## rhombohedral intermetallic Nb4W3 (R-3m)
DFT-HSE06 results
remark: doubtful: it includes the strain energy of another functional's geometry
formation enthalpy: -0.04 eV atom⁻¹

## cubic antiperovskite SnBa3N, In_Sn, on 1 of 8 sublattice sites
optB86b-vdW results
average DOS within approximately ±0.4 eV of the Fermi level: 1.154 states/eV per atom

## tetragonal zirconium cobalt germanide ZrCoGe (P4/nmm)
DFT-PBEsol results
softest optical mode frequency at q = 0 (negative if unstable): 119.2 cm⁻¹

## LiRuO3 (P21/m), (001) surface, 7.1 Å film
DFT-r2SCAN results
surface formation energy: 0.91 J/m^2

## Ti2Ni (Fd-3m), Ag substituting for Ti (6-fold site), 1 in 16
DFT-r2SCAN results
average DOS within approximately ±0.4 eV of the Fermi level: 1.236 states/eV per atom

## rhombohedral intermetallic Au3ZnSn3(11-20) (R-3), thickness t = 7.9 Å
DFT-PBEsol results
remark: doubtful
average DOS within approximately ±0.2 eV of the Fermi level: 0.382 states/eV per atom

## tetragonal ZnTe (zinc telluride) (P42/mnm), (100) surface plane, thickness t = 14.8 Å
DFT-HSE06 results
CBM depth below vacuum: 3.35 eV
experiment: ZnTe (F-43m): electron affinity = 3.5 eV (300 K)

## hexagonal intermetallic MoNiCu(11-20) (P-6m2), thickness t = 8.2 Å
DFT (LDA) results
work function: 5.33 eV

## tetragonal intermetallic MgLa2Al (P4/mmm), Zn_Al, on 1 of 8 sublattice sites
AM05 results
average DOS within approximately ±0.4 eV of the Fermi level: 0.870 states/eV per atom

## cubic NbHfPbBaO6 (F-43m)
MACE-MPA-0 (machine-learned potential) results
maximum phonon frequency at Γ (simulation cell): 665.2 cm⁻¹

## tetragonal Sn2Pb2S3Se(110) (P4mm), thickness t = 14.7 Å
DFT-HSE06 results
calculated direct band gap: 0.882 eV

## tetragonal intermetallic Mg5IrPt4 (P4/mmm), V_Ir⁰, 40 atoms per supercell
mBEEF results
average DOS within approximately ±0.4 eV of the Fermi level: 0.301 states/eV per atom